Computed values

K$_2$ScTlI$_6$ [No. 146], bromine substituting for iodine ($\mathrm{Br_{I}}$) (site 2 of 2), 1 in 24 / RS-DDH / calculated widest gap near the Fermi level 4.353 eV / calculated gap between filled and empty levels 4.353 eV
ordered Cd$_{0.25}$Hg$_{0.75}$S$_{0.25}$Te$_{0.75}$ [No. 38], arsenic substituting for sulfur ($\mathrm{As_{S}}$), 1 in 4 / HSE06 / substitution energy 1.2 eV
ordered Ag$_2$Te$_{0.5}$S$_{2.5}$ [No. 87] / r²SCAN / density 6.155 g/cm³ / mean distance to the nearest neighbour 2.618 Å / lattice constant a 8.570 Å / lattice constant c 5.285 Å / mean distance from S to its 6 nearest neighbours 2.690 Å
InGa$_5$As$_3$Sb$_3$ [No. 25], neutral vacant antimony site ($\mathrm{Va_{Sb}}$) (site 1 of 3), 24-atom cell, from the pure elements / optB86b-vdW (remark: doubtful: it includes the strain energy of another functional's geometry) / formation energy 1.1 eV
Co$_2$AlGe$_2$ [No. 164] / PET-OMat-S (machine-learned potential) / elastic constant C44 56.58 GPa / Poisson's ratio (Hill average) 0.298 / longitudinal speed of sound in a polycrystal 5.697 km/s / transverse speed of sound in a polycrystal 3.058 km/s / elastic Debye temperature 424.9 K
Ge10Si5C [Pm], Al substituting for Ge (site 3 of 10), 1 in 20 / GFN1-xTB (tight binding) / density of states within about 0.4 eV of the Fermi level 0.154 states/eV per atom
FeGe$_2$ [No. 140], tin substituting for germanium ($\mathrm{Sn_{Ge}}$), 1 in 16 / r2SCAN+rVV10 / substitution energy 0.3 eV
Cs$_2$NaTbCl$_6$ [No. 225], bromine substituting for chlorine ($\mathrm{Br_{Cl}}$), 1 in 18 / r²SCAN / net spin moment of the cell 18 μB / largest spin moment on one atom 5.806 μB
Ca5Ir3O12 [P-62m], C substituting for O (4-fold site), 1 in 24 / LDA / density of states within about 0.4 eV of the Fermi level 0.473 states/eV per atom
ordered In$_{0.625}$Al$_{0.375}$N [No. 6], neutral vacant indium site ($\mathrm{Va_{In}}$) (site 2 of 4), 32-atom cell / r2SCAN+D4 / calculated widest gap near the Fermi level 0.537 eV / calculated gap between filled and empty levels 0.537 eV
KFeAgF$_6$ [No. 5], neutral vacant fluorine site ($\mathrm{Va_{F}}$) (site 3 of 3), 27-atom cell, from the pure elements / r²SCAN (remark: doubtful: the cells may be in different spin or electronic states, so their differences needn't come from the stated change) / formation energy 2.4 eV
ordered InBiSSe$_{0.5}$Te$_{1.5}$ [No. 44] / r²SCAN / mean distance from Bi to its 6 nearest neighbours 3.063 Å
LiSbO$_2$ [No. 129] / PBEsol / mean electron effective mass 0.22 electron masses
NbSe2Cl2 [P-1], W substituting for Nb, 1 in 6 / optB88-vdW / net spin moment of the cell 0.994 μB / largest spin moment on one atom 0.163 μB
δ′-Ti$_2$N, niobium substituting for titanium ($\mathrm{Nb_{Ti}}$), 1 in 20 / r2SCAN+rVV10+SOC / density of states within about 0.4 eV of the Fermi level 0.465 states/eV per atom
Hf$_4$GaSnN$_2$ [No. 187], (11$\bar{2}$0) slab, 8.0 Å film / HSE12s (remark: doubtful: it includes the strain energy of another functional's geometry) / surface energy 1.8 J/m²
In2GaAlP4 [P3m1], neutral Al-on-In antisite (site 1 of 2), 32-atom cell, from the pure elements / r2SCAN+D3(BJ) (remark: doubtful: it includes the strain energy of another functional's geometry) / formation energy -0.8 eV
Zr$_7$C$_3$N$_4$ [No. 8], neutral vacant carbon site ($\mathrm{Va_{C}}$) (site 1 of 3), 42-atom cell / SOGGA / density of states within about 0.4 eV of the Fermi level 0.271 states/eV per atom
Bi5SbTe9 [P3m1] / PBE0 / calculated widest gap near the Fermi level 1.347 eV / calculated gap between filled and empty levels 1.347 eV
C15 NbCr2 [Fd-3m], Sc substituting for Nb, 1 in 8 / r²SCAN / density of states within about 0.4 eV of the Fermi level 0.852 states/eV per atom
CoPt$_2$Pd [No. 123] / r²SCAN / volume 14 Å³ per atom
Po$_4$S$_5$O$_3$ [No. 215] / LDA (remark: doubtful: it includes the strain energy of another functional's geometry) / formation energy -0.2 eV per atom
Hf3Rh4In [R-3m], neutral Hf vacancy (8-fold site), 32-atom cell / PBEsol / density of states within about 0.4 eV of the Fermi level 0.686 states/eV per atom
Ta$_2$MoSi$_2$ [No. 127], (100) slab, 6.5 Å film / HSE03 / calculated band gap 0.2 eV